Calculated properties

compound & case & method & remark & result \\
\hline
interstitial H in amorphous Ga2O3 & 180-atom sample no. 2, Fermi level at the conduction band minimum, against ½H2 & HSE06 & a learned potential made the glass; not checked against measurements; includes a lasting rearrangement of the glass & defect formation energy at the lowest-energy site (q = -1, OH beside two trapped electrons) 0.05 eV \\
an O vacancy in amorphous In-Ga-Zn oxide (In:Ga:Zn = 1:1:4) & 156-atom sample no. 3, Fermi level at the conduction band minimum, against ½O2 & DD-PBE0 & a learned potential made the glass; not checked against measurements & formation energy of the most favorable site in the +2 charge state 3.20 eV; formation energy of the most favorable site in the 0 charge state 2.42 eV \\